Computed values

Q: What does r2SCAN give for substitutional Si on the Cu site in amorphous Cu50Zr50 (mean across local environments, one per site) (remark: this method missed its lab check; a learned potential made the glass; only 1 site gave a value; sites were chosen for an easy hop of the host's atom)?
A: The vacancy-hop activation energy relative to Cu self-diffusion (migration barrier difference minus binding energy) is 0.11 eV.